Computed values

At the r²SCAN level, the (01-11) facet of Ca3Al2Si6 [P-3m1, #164] shows an E_surf of 0.78 J/m^2. At the r²SCAN level, the (111) facet of Ca7Ag4Si4 [P-43m, #215] shows an E_surf of 0.60 J/m^2. According to r²SCAN, the (111) facet of AgS [Fm-3m, #225] has an E_surf of 1.06 J/m^2. According to GGA-PBE, the (331) facet of LaPd2In [Fm-3m, #225] has an E_surf of 0.80 J/m^2. According to r²SCAN, the (10-10) facet of hexagonal V2N has an E_surf of 3.02 J/m^2. According to r2SCAN+rVV10, the (1-11) facet of K2H7F9 [P1, #1] has an E_surf of 0.20 J/m^2. At the r²SCAN level, the (001) facet of Mg2Cu [Fddd, #70] shows an E_surf of 1.08 J/m^2. At the r²SCAN level, the (01-12) surface of RaNi12B6 [R-3m] (no spin) shows an E_surf of 1.90 J/m^2. According to r²SCAN, the (0001) facet of Sc2SnC MAX phase has an E_surf of 1.73 J/m^2. According to r2SCAN+rVV10, the (10-12) facet of BaTlGeH [P3m1, #156] (remark: may be polar) has an E_surf of 0.76 J/m^2. According to GGA-PBE, the (112) facet of Ti2Rh [I4/mmm, #139] has an E_surf of 2.25 J/m^2. According to r2SCAN+rVV10, the (111) facet of AcInTe2 [Fm-3m, #225] has an E_surf of 0.46 J/m^2. At the r²SCAN level, the (010) facet of Ag3Sb [Pmmn, #59] shows an E_surf of 0.55 J/m^2. According to r2SCAN+rVV10, the (001) facet of BaNi2Si2 [Cmcm, #63] (another cut, no spin) has an E_surf of 1.18 J/m^2. According to r2SCAN+rVV10, the (110) surface of Ba3OTe [Pnma] (remark: perhaps lowered by a distortion) has an E_surf of 0.37 J/m^2. At the r²SCAN level, the (101) facet of La3Ta2N6 [I4/mmm, #139] shows an E_surf of 1.33 J/m^2. According to r²SCAN, the (0001) facet of Tl2Pb5Bi2Te10 [R-3m, #166] has an E_surf of 0.06 J/m^2. According to r2SCAN+rVV10, the (111) surface of LiNiGa2 [Fm-3m] (no spin) has an E_surf of 1.18 J/m^2. According to r²SCAN, the (110) surface of Pr2FeCoSi6 [P4mm] (no spin) has an E_surf of 1.44 J/m^2. At the r2SCAN+rVV10 level, the (01-12) facet of Ba3PdO [R-3c, #167] (remark: perhaps lowered by a distortion) shows an E_surf of 0.52 J/m^2. At the GGA-PBE level, the (0001) facet of NbRh4 [R-3m, #166] shows an E_surf of 1.57 J/m^2. According to r2SCAN+D4, the (110) facet of CdI [C2/m, #12] has an E_surf of 0.16 J/m^2. According to r2SCAN+rVV10, the (01-11) facet of BaMgSbH [P3m1, #156] (remark: may be polar) has an E_surf of 0.82 J/m^2. At the r2SCAN+rVV10 level, the (001) facet of BaLa2Rh3Si3 [Pmmn, #59] shows an E_surf of 0.43 J/m^2.